According to PBE, SnNbMoSe6 [P3m1] (at 4 GPa) has an average DOS within approximately ±0.2 eV of the Fermi level of 0.385 states/eV per atom.
At the PBE level, LuNiFeO4 [R3m] (remark: doubtful) shows an average DOS within approximately ±0.2 eV of the Fermi level of 0.638 states/eV per atom and a DOS spin polarization near EF of -78.27 %.